compound, symmetry, case, functional, remark, result
bare Ti(0001) slab, -, "surface Ti atom (bonded to 9 Ti, and to O of the adsorbate; 0.1 Å above the adsorbate-free surface's top heavy atom; one of 2 alike) beside reacted MeOH (split into CH3O (on Ti) and H (on Ti)), θ = 0.84 nm⁻²", r²SCAN on r²SCAN+rVV10 geometries, other products may be lower, "Bader charge on Ti in the ground state 0.29 e; net Bader charge of the core-ionized titanium atom, core-hole charge included -0.43 e"
Si (elemental silicon), No. 194, "hexagonal-diamond structure, in shear on (0001) along [2-1-10], other stresses relaxed", PBEsol, not checked against measurements, engineering shear strain γ at the ideal shear strength 23 %
O vacancy with added NH near the interface of amorphous HfO2 on amorphous InGa3Zn2O8, -, 0.2 Å from interface 1 on the amorphous HfO2 side, HSE06, one site in one model; the passivant doesn't stay bonded at the defect, "net spin polarization N↑ − N↓ in charge state +5 1 Bohr magnetons; highest Hirshfeld atomic spin density, on N, q = +5 0.49 Bohr magnetons"
bare (111)B face of GaAs reconstructed with 2×2 periodicity, -, "reaction HCl(g) → Cl* + H* (dissociative adsorption) at two atoms of one trimer (bare As and bare As), periodic surface cell, 1.66 nm²", RPBE//r²SCAN+rVV10, r2SCAN+rVV10 missed its lab check on barriers; a lower path may exist, activation barrier relative to the adsorbed state 1.32 eV; relative energy of the transition state (zero = separated reactants) 1.26 eV; ΔE‡_rev 0.04 eV
rhombohedral perovskite lanthanum aluminium oxide, -, Be substitutional on La, DD-RSH-CAM, -, "shortest Be–O bond length, q = +1 1.65 Å; displacement of Be from the lattice site in charge state +1 1.23 Å; shortest Be–O bond length, q = 0 1.55 Å; displacement of Be from the lattice site in charge state 0 1.41 Å; shortest Be–O bond length, q = -1 1.54 Å; displacement of Be from the lattice site in charge state -1 1.41 Å"
rutile germanium(IV) oxide, -, Fe substitutional on Ge, DD-RSH-CAM, less sure for a partly filled d or f shell; the host's gap may be too wide; this method missed its lab check, (+1/0) CTL above the VBM 0.42 eV; donor ionization energy (+1/0) 4.77 eV; acceptor ionization energy (0/−1) 0.90 eV; (0/−1) CTL below the CBM 4.30 eV
CoSi2 (cobalt disilicide), No. 225, "cleavage through a sheet of Sb on Si sites in the (111) plane, fluorite prototype, 2.05 Sb/nm² or 1 per 4 primitive cells in the plane, uncharged cell, cleavage between planes with d = 1.53 Å, Si outermost on both fracture surfaces, Sb on the surface once the cleaved slab is relaxed", r2SCAN, -, net Bader charge of antimony 0.25 e; minimum Sb-Co distance 2.503 Å; z(Sb) − z(topmost host atom) 0.65 Å
the reaction Ni(CH2CHCH2)(Cp)* → Ni(CH2CHCH2)* + (Cp)* on Ni/Si-terminated NiSi(111) precovered with 7.8 Ni per nm², -, 1.16 nm² cell, harmonic transition-state theory on optB88-vdW//rev-vdW-DF2, "the same calculation in rev-vdW-DF2 missed its lab check on clean surfaces' barriers; an adsorbed state may be short-lived; only an estimate, as no saddle converged; may be too fast, as any rise to the separated fragments isn't counted", decadic logarithm of the forward rate coefficient in s⁻¹ at 200 °C 12.2; decadic logarithm of the forward rate coefficient in s⁻¹ at 300 °C 12.3; decadic logarithm of the forward rate coefficient in s⁻¹ at 400 °C 12.4